We ran DFT-PBEsol on NaBiHf2O6 [R3] and found that its calculated band gap is 3.19 eV.